Sc2NiAg (P4/mmm), (110) surface, 9.0 Å film by HSE06 => DOS near EF (about ±0.2 eV) 0.612 states/eV per atom